Computed values

DFT (PBEsol) predicts that randomly placed Al atoms on Ru sites in Ru (P63/mmc) (12.0 per 100 lattice sites) has a root-mean-square displacement of the atoms from their lattice sites of 0.04 Å and a largest principal strain against the perfect crystal at equal volume (in any cell, uncertain by up to 2 points) of 0.7 %.
DFT (PBEsol) gives randomly distributed Co vacancies in cobalt monosilicide (No. 198) (concentration 12% on the cobalt sublattice, 6.2 per 100 sites overall) a root-mean-square displacement of the atoms from their lattice sites of 0.05 Å and a largest principal strain against the perfect crystal at equal volume (in any cell, uncertain by up to 2 points) of 0.2 %.
DFT (PBEsol) gives randomly distributed Al_Ti substitutional defects in titanium (No. 194) (6.2 defects per 100 lattice sites) a root-mean-square displacement of the atoms from their lattice sites of 0.05 Å and a largest principal strain against the perfect crystal at equal volume (in any cell, uncertain by up to 2 points) of 0.4 %.
DFT (PBEsol) predicts that randomly distributed N vacancies in tantalum nitride (No. 225) (concentration 6% on the nitrogen sublattice, 2.9 per 100 sites overall) (remark: the perfect host distorts too; part may come from the host's own distortion) has a root-mean-square displacement of the atoms from their lattice sites of 0.14 Å and a largest principal strain against the perfect crystal at equal volume (in any cell, uncertain by up to 2 points) of 2.0 %.
DFT (PBEsol) gives anti-site disordering in Pd2Al3 (No. 164) (long-range order parameter S = 0.00, with 1 fully ordered and 0 fully disordered) (remark: the lattice partly rebuilt itself on relaxing; a cell changed shape, which a film might not allow; not fully relaxed) a root-mean-square displacement of the atoms from their lattice sites of 1.07 Å and a largest principal strain against the perfect crystal at equal volume (in any cell, uncertain by up to 2 points) of 6.4 %.
DFT (PBEsol) gives randomly placed Ni atoms on Si sites in NiSi2 (Fm-3m) (5.8 per 100 lattice sites, or 9% of the Si sites) a root-mean-square displacement of the atoms from their lattice sites of 0.12 Å and a largest principal strain against the perfect crystal at equal volume (in any cell, uncertain by up to 2 points) of 0.6 %.
DFT (PBEsol) predicts that randomly placed interstitial N atoms in WSi2 (I4/mmm) (12.2 per 100 lattice sites) (remark: a cell changed shape, which a film might not allow) has a root-mean-square displacement of the atoms from their lattice sites of 0.23 Å, a largest principal strain against the perfect crystal at equal volume (in any cell, uncertain by up to 2 points) of 3.2 %, a mean number of Si neighbors of an interstitial of 2.4 and a mean number of W neighbors of an interstitial of 1.8.
DFT (PBEsol) gives randomly distributed C_N substitutional defects in titanium nitride (No. 225) (concentration 24% on the nitrogen sublattice, 12.0 per 100 sites overall) a root-mean-square displacement of the atoms from their lattice sites of 0.02 Å and a largest principal strain against the perfect crystal at equal volume (in any cell, uncertain by up to 2 points) of 0.1 %.
DFT (PBEsol) predicts that randomly distributed Cu vacancies in CuAl (No. 12) (concentration 6% on the copper sublattice, 3.0 per 100 sites overall) has a root-mean-square displacement of the atoms from their lattice sites of 0.07 Å and a largest principal strain against the perfect crystal at equal volume (in any cell, uncertain by up to 2 points) of 0.6 %.
DFT (PBEsol) predicts that anti-site disordering in IrAl (No. 221) (long-range order parameter S = 0.91, with 1 fully ordered and 0 fully disordered) (remark: a cell changed shape, which a film might not allow) has a root-mean-square displacement of the atoms from their lattice sites of 0.14 Å and a largest principal strain against the perfect crystal at equal volume (in any cell, uncertain by up to 2 points) of 3.8 %.
DFT (PBEsol) gives randomly placed interstitial O atoms in TiSi2 (Fddd) (6.2 per 100 lattice sites) (remark: the interstitials may not be on their most stable site) a root-mean-square displacement of the atoms from their lattice sites of 0.18 Å, a largest principal strain against the perfect crystal at equal volume (in any cell, uncertain by up to 2 points) of 1.0 %, a mean number of Si neighbors of an interstitial of 2 and a mean number of Ti neighbors of an interstitial of 0.3.
DFT (PBEsol) predicts that randomly distributed B_Si substitutional defects in cobalt disilicide (No. 225) (concentration 4% on the silicon sublattice, 2.9 per 100 sites overall) has a root-mean-square displacement of the atoms from their lattice sites of 0.19 Å and a largest principal strain against the perfect crystal at equal volume (in any cell, uncertain by up to 2 points) of 0.7 %.
DFT (PBEsol) gives randomly distributed Mo vacancies in dimolybdenum nitride (No. 141) (concentration 5% on the molybdenum sublattice, 3.1 per 100 sites overall) (remark: the perfect host distorts too; even the perfect host changes shape in PBEsol, so it may not keep this structure) a root-mean-square displacement of the atoms from their lattice sites of 0.09 Å and a largest principal strain against the perfect crystal at equal volume (in any cell, uncertain by up to 2 points) of 1.7 %.
DFT (PBEsol) gives N atoms dispersed at random in the lattice interstices of molybdenum (No. 229) (3.0 defects per 100 lattice sites) a root-mean-square displacement of the atoms from their lattice sites of 0.11 Å, a largest principal strain against the perfect crystal at equal volume (in any cell, uncertain by up to 2 points) of 0.6 % and a mean number of Mo neighbors of an interstitial of 6.
DFT (PBEsol) gives randomly placed Ta vacancies in Ta2N (P-3m1) (12.1 per 100 lattice sites, or 18% of the Ta sites) a root-mean-square displacement of the atoms from their lattice sites of 0.15 Å and a largest principal strain against the perfect crystal at equal volume (in any cell, uncertain by up to 2 points) of 1.6 %.
DFT (PBEsol) predicts that randomly distributed Ru_Al substitutional defects in Ru2Al3 (No. 139) (concentration 20% on the aluminum sublattice, 12.0 per 100 sites overall) (remark: a cell changed shape, which a film might not allow) has a root-mean-square displacement of the atoms from their lattice sites of 0.14 Å and a largest principal strain against the perfect crystal at equal volume (in any cell, uncertain by up to 2 points) of 3.7 %.
DFT (PBEsol) predicts that randomly distributed O_C substitutional defects in titanium carbide (No. 225) (concentration 6% on the carbon sublattice, 2.9 per 100 sites overall) has a root-mean-square displacement of the atoms from their lattice sites of 0.02 Å and a largest principal strain against the perfect crystal at equal volume (in any cell, uncertain by up to 2 points) of 0.1 %.
DFT (PBEsol) gives randomly distributed Al_W substitutional defects in ditungsten nitride (No. 141) (concentration 18% on the tungsten sublattice, 12.0 per 100 sites overall) a root-mean-square displacement of the atoms from their lattice sites of 0.08 Å and a largest principal strain against the perfect crystal at equal volume (in any cell, uncertain by up to 2 points) of 1.4 %.
DFT (PBEsol) predicts that randomly distributed Al_Zr substitutional defects in zirconium trialuminide (No. 221) (concentration 23% on the zirconium sublattice, 5.8 per 100 sites overall) has a root-mean-square displacement of the atoms from their lattice sites of 0.06 Å and a largest principal strain against the perfect crystal at equal volume (in any cell, uncertain by up to 2 points) of 0.3 %.
DFT (PBEsol) gives randomly distributed Si_Pd substitutional defects in palladium silicide (No. 189) (concentration 9% on the palladium sublattice, 5.8 per 100 sites overall) (remark: part may come from the host's own distortion; many defects may have changed form on relaxing; a cell changed shape, which a film might not allow) a root-mean-square displacement of the atoms from their lattice sites of 0.25 Å and a largest principal strain against the perfect crystal at equal volume (in any cell, uncertain by up to 2 points) of 8.8 %.
DFT (PBEsol) predicts that randomly distributed Ta vacancies in tantalum carbide (No. 225) (concentration 12% on the tantalum sublattice, 5.8 per 100 sites overall) (remark: some light atoms bonded to each other) has a root-mean-square displacement of the atoms from their lattice sites of 0.09 Å and a largest principal strain against the perfect crystal at equal volume (in any cell, uncertain by up to 2 points) of 0.2 %.
DFT (PBEsol) gives randomly distributed Al_Au substitutional defects in AuAl (No. 11) (concentration 12% on the gold sublattice, 6.0 per 100 sites overall) (remark: the perfect host distorts too; a cell changed shape, which a film might not allow) a root-mean-square displacement of the atoms from their lattice sites of 0.17 Å and a largest principal strain against the perfect crystal at equal volume (in any cell, uncertain by up to 2 points) of 4.5 %.
DFT (PBEsol) gives anti-site disordering in dinickel silicide (No. 62) (long-range order parameter S = 0.74, with 1 fully ordered and 0 fully disordered) (remark: a cell changed shape, which a film might not allow) a root-mean-square displacement of the atoms from their lattice sites of 0.32 Å and a largest principal strain against the perfect crystal at equal volume (in any cell, uncertain by up to 2 points) of 4.2 %.
DFT (PBEsol) predicts that N atoms dispersed at random in the lattice interstices of copper (No. 225) (12.0 defects per 100 lattice sites) has a root-mean-square displacement of the atoms from their lattice sites of 0.12 Å, a largest principal strain against the perfect crystal at equal volume (in any cell, uncertain by up to 2 points) of 0.4 % and a mean number of Cu neighbors of an interstitial of 6.